When Mn6IrPtN2 (P4/mmm) is calculated with PET-OMat-S (machine-learned potential), the bulk modulus is 90 GPa.
When wurtzite-derived ZnSiN2 is calculated with LDA, the computed band gap is 3.61 eV.
When LuYLa2O6 (Pm) (biaxially strained by +1.6% in the (100) plane) is calculated with PBE, the computed band gap is 3.90 eV.
We ran TPSS on SnMnS2 (C2/m) and found that its net magnetic moment is 0.00 μB/atom.
When C40 VSi2 is calculated with vdW-DF-cx, the density of states within about 0.2 eV of the Fermi level is 0.579 states/eV per atom.
When Hf2PbBaO6 (Pmm2) is calculated with PBE (remark: doubtful), the hole mass (harmonic mean over directions) is 1.492 m_e.
We ran r2SCAN on Cs3RbLi2In2Br12 (R3m) and found that its hole mass (harmonic mean over directions) is 1.289 m_e.
When ordered W0.5Mo0.5 (Ama2) (uniaxially strained by +2.4% along [010], zero transverse strain) is calculated with PET-OMat-S (machine-learned potential), the energy relative to the unstrained cell is 10.92 meV/atom and the uniaxial stress, positive in tension is 8.760 GPa.
When AuCu3Sn4 (C2/m) (-1.5% biaxial strain in the (001) plane) is calculated with PBE, the computed band gap is 0.00 eV.
When 2H-WS2 (P63/mmc) is calculated with rev-vdW-DF2, the lowest optical phonon at the zone centre (negative if imaginary) is 26.42 cm⁻¹.
We ran PET-MAD-S 1.6 (machine-learned potential) on ZnHgCdTe3 (P3m1) (under biaxial strain of -3.6% in the (0001) plane, other dimensions fixed) and found that its lowest optical phonon at the zone centre (negative if imaginary) is 19.19 cm⁻¹.
When a 2D sheet of MoS2 (uniaxial strain εxx = -2%, x ∥ shortest lattice vector) is calculated with PET-OMAD-S (machine-learned potential) (remark: without LO-TO splitting), the highest zone-center phonon frequency is 465 cm-1.
We ran PBE on GaAlAsBi (R3m) (biaxially strained by +1% in the (11-20) plane) and found that its computed band gap is 0.00 eV.
When ordered W0.25Mo0.75S1.25Se0.75 (Cm) (biaxially strained by +1.6% in the (100) plane) is calculated with GFN1-xTB (tight binding), the mean electron effective mass is 0.85 m_e.
We ran PBE+D4 on a 2D sheet of BiSbTe3 (in-plane uniaxial ε = +0.75%, ⊥ shortest lattice translation) and found that its computed band gap is 0.84 eV.
We ran MACE-MPA-0 (machine-learned potential) on ScBO3 (Pmmn) and found that its lowest optical phonon at the zone centre (negative if imaginary) is 128.7 cm⁻¹.
When Ru2BaP2 (I4/mmm) is calculated with PBE, the density of states within about 0.2 eV of the Fermi level is 0.340 states/eV per atom, the Drude plasma energy (mean over directions) is 3.203 eV, the Drude plasma energy (in the basal plane) is 3.477 eV, the Drude plasma energy (along c) is 2.568 eV, the resistivity times mean free path, ρλ (mean over directions) is 24.15 10⁻¹⁶ Ω m² and the resistivity times mean free path, ρλ (in the basal plane) is 21.38 10⁻¹⁶ Ω m².
When Ga3P2As (I-4m2) is calculated with GFN1-xTB (tight binding), the bulk modulus is 65 GPa.
We ran r2SCAN on ordered Mg0.5Cd0.5Te (P4/mmm) (ε_[001] = -1.5%, uniaxial) (remark: without LO-TO splitting) and found that its highest zone-center phonon frequency is 165 cm-1.
When TaLi2O2 (P-3m1) (under +4.5% shear between [010] and [100]) is calculated with vdW-DF-cx (remark: doubtful), the density of states within about 0.2 eV of the Fermi level is 0.148 states/eV per atom.
When RbOH (P21/m) (under biaxial strain of +1.5% in the (010) plane, other dimensions fixed) is calculated with PBEsol, the computed band gap is 3.10 eV.
When rutile (TiO2) (biaxially strained by -0.5% in the (001) plane) is calculated with PBEsol (remark: without LO-TO splitting), the highest zone-center phonon frequency is 805 cm-1. Experiment gives unstrained TiO2 (rutile, P42/mnm) a highest zone-centre phonon of 826 cm⁻¹ (B2g, highest Raman-active mode).
We ran PET-OMat-S (machine-learned potential) on BiNaPI (R3m) and found that its formation energy is -0.52 eV/atom.
When ordered Mg0.5Cd0.25Zn0.25O (P4/mmm) is calculated with WC, the formation energy is -1.90 eV/atom.